First-principles data

According to GGA-PBEsol, orthorhombic BaAu2VSe4 [I222] (spins alternating (001) planes) has an average DOS within approximately ±0.4 eV of the Fermi level of 0.364 states/eV per atom, a maximum local spin moment of 0.986 Bohr magnetons and a ΔE with respect to the FM-initialized state of 31.99 meV per V atom.